Calculated properties

r2SCAN meta-GGA predicts that In_Na in NaSn5 (P-42_1m, No. 113) (1 in every 4 substituted) (remark: doubtful: the k-mesh, or the interpolation on it, may be too coarse) has a lattice parameter a of 6.364 Å and a c-axis length of 8.966 Å.
DFT-LDA predicts that CdHgSSe (P3m1, No. 156) has a lattice parameter a of 4.181 Å and a c-axis length of 6.849 Å.
GGA-PBEsol predicts that Ni_Fe in bcc Fe (1 in every 32 substituted) has a lattice parameter a of 2.790 Å, an average nearest-neighbor distance at the 8-coordinate dopant site of 2.428 Å and a ΔV/V (per-atom volumes) of 0.334 %.
r2SCAN meta-GGA predicts that Ge3Si4 (Cm, No. 8) has a lattice parameter a of 12.96 Å, a length of lattice vector b of 3.912 Å, a c-axis length of 11.72 Å and a conventional unit cell angle β of 95.75 deg.
GGA-PBEsol predicts that O_C in HfTiCSi (Pmn2_1, No. 31) (O doping level: 25%) has a lattice parameter a of 3.036 Å, a length of lattice vector b of 6.943 Å, a c-axis length of 5.341 Å, an average nearest-neighbor distance at the 7-coordinate dopant site of 2.361 Å and a ΔV/V (per-atom volumes) of 4.539 %.
r2SCAN meta-GGA gives C_N (next to 3 Hf and 3 Zr) in ordered Hf0.25Zr0.75N (P-6m2, No. 187) (1 in every 16 substituted) a lattice parameter a of 3.179 Å, a c-axis length of 10.96 Å, an average nearest-neighbor distance at the 6-coordinate dopant site of 2.277 Å and a ΔV/V (per-atom volumes) of 0.498 %.
GGA-PBE gives Se substituting for Br in Li4Cl3Br (Cmmm) (1 in 4) a lattice parameter a of 7.478 Å, a length of lattice vector b of 10.57 Å, a c-axis length of 3.632 Å, an average nearest-neighbor distance at the 6-coordinate dopant site of 2.660 Å and a ΔV/V (per-atom volumes) of -0.271 %.
GGA-PBEsol gives In_Cd in ordered PtCd0.5Zn0.5 (P4/mmm, No. 123) (1 in every 8 substituted) a lattice parameter a of 2.906 Å, a c-axis length of 7.267 Å, an average nearest-neighbor distance at the 12-coordinate dopant site of 2.880 Å and a ΔV/V (per-atom volumes) of 0.171 %.
GGA-PBEsol gives Ti substituting for In in ScInN2 (R-3m) (under +1.6% of biaxial strain in the (0001) plane ({111} on the underlying cubic axes), 7.69% Ti) a lattice parameter a of 3.300 Å, a c-axis length of 15.35 Å, an average nearest-neighbor distance at the 6-coordinate dopant site of 2.210 Å and a ΔV/V (per-atom volumes) of -0.425 %.
GGA-PBEsol predicts that InGaN2 (Cm) has a lattice parameter a of 12.44 Å, a length of lattice vector b of 3.342 Å and a c-axis length of 7.949 Å.
r2SCAN meta-GGA predicts that Sb_S (site 1 of 2) in LiHS (Pmc2_1, No. 26) (1 in every 8 substituted) has a lattice parameter a of 6.078 Å, a length of lattice vector b of 4.153 Å, a c-axis length of 7.896 Å, an average distance from the dopant site to its nearest neighbor of 1.710 Å and a ΔV/V (per-atom volumes) of 6.446 %.
GGA-PBE predicts that ordered W0.25Mo0.75N (P-3m1, No. 164) has a lattice parameter a of 2.859 Å and a c-axis length of 11.47 Å.